HSE06 hybrid DFT gives Ge-for-S substitution in a freestanding 2H-phase MoS2 monolayer (remark: such sites, shapes and spins missed their lab check) a total spin magnetization for charge state -1 of 1 μ_B, a Ge–Mo bond length to the nearest neighbor (q = -1) of 2.52 Å, a Bader charge of the Ge atom in charge state -1 of 0.10 e, a total spin magnetization for charge state -2 of 0.0 μ_B, a Ge–Mo bond length to the nearest neighbor (q = -2) of 2.65 Å and a Bader charge of the Ge atom in charge state -2 of 0.05 e.